DFT results

monoclinic VNaCs₂F₆ (space group C2/m, no. 12) by r2SCAN+U => band gap pressure coefficient 19.0 meV/GPa, calculated volume deformation potential of the band gap aV -0.74 eV, calculated dE_g^dir/d ln V -0.76 eV, log-log slope of magnetic moment versus volume 0.01, bulk modulus −V(∂P/∂V) 38.8 GPa